1. B2 AuLu (Pm-3m, No. 221): AM05 bulk modulus 115 GPa
2. ordered MgSe0.75Te0.25 (P3m1, No. 156): DFT-PBEsol calculated band gap 1.59 eV
3. Si6Ge5Sn (P3m1, No. 156): MACE-MPA-0 (machine-learned potential) shear modulus (Hill average) 39.21 GPa, Young's modulus (Hill average) 100.1 GPa, elastic constant C11 130.7 GPa, elastic constant C12 45.96 GPa, elastic constant C13 41.92 GPa, elastic constant C33 151.3 GPa
4. Si7C (P-43m): GFN1-xTB (tight binding) density of states within about 0.2 eV of the Fermi level 0.141 states/eV per atom
5. Ge5C7 (Cm, No. 8), pressurized to 2 GPa: DFT-PBEsol density of states within about 0.4 eV of the Fermi level 0.179 states/eV per atom
6. HfZrTi2O8 (Pmm2): DFT-PBEsol volume 10.3 Å³ per atom
7. antiperovskite PbCa3O (Pm-3m, No. 221): DFT (LDA) shear modulus (Hill average) 52.21 GPa, Young's modulus (Hill average) 123.1 GPa, elastic constant C11 125.5 GPa, elastic constant C12 33.00 GPa, elastic constant C44 56.60 GPa, Poisson's ratio (Hill average) 0.179
8. ordered TaGe0.5Si1.5 (C2, No. 5): DFT-PBEsol density of states within about 0.2 eV of the Fermi level 0.329 states/eV per atom
9. Ca2Si (Fm-3m): SevenNet-l3i5 (machine-learned potential) shear modulus (Hill average) 18.91 GPa, Young's modulus (Hill average) 47.99 GPa, elastic constant C11 68.88 GPa, elastic constant C12 17.53 GPa, elastic constant C44 15.38 GPa, Poisson's ratio (Hill average) 0.269
10. AlNbTiC (P-6m2, No. 187), ε_biax = -0.8% in the (0001) plane: DFT-r2SCAN density of states within about 0.2 eV of the Fermi level 0.324 states/eV per atom, energy relative to the unstrained cell 2.248 meV/atom, mean in-plane stress, positive in tension -3.092 GPa
11. Si2HfMo2N5 (R3m), on the lattice of Si2VMo2N5: DFT-PBEsol mean distance to the nearest neighbour 1.976 Å, mean distance from the Hf site to its 6 nearest neighbours 2.264 Å
12. SnAuNi2 (P4/mmm, No. 123): DFT-r2SCAN (remark: doubtful) energy relative to the Fm-3m order 20.12 meV/atom
13. ordered PtS0.5Se1.5 (C2/m, No. 12): r2SCAN+rVV10 (remark: doubtful: it includes the strain energy of another functional's geometry) energy of formation -0.45 eV per atom
14. TaTiO4 (Cmc21, No. 36): SevenNet-l3i5 (machine-learned potential) energy of formation -2.72 eV per atom
15. Rb2N2O3Se2S (Pm), +1.6% biaxial strain in the (001) plane: DFT-PBE (remark: doubtful) hole mass (harmonic mean over directions) 3.437 m_e
16. Na6SbBi (P-6m2, No. 187), constrained to the Na6AsBi lattice: SevenNet-0 (machine-learned potential) bulk modulus 22 GPa